According to HSE06 hybrid DFT, CsSrCaLaMg8Al8N16 in I-4 has a theoretical energy band gap of 3.53 eV.

According to B3LYP, CaCd11Zn11BeO24 in P1 has a theoretical energy band gap of 2.11 eV.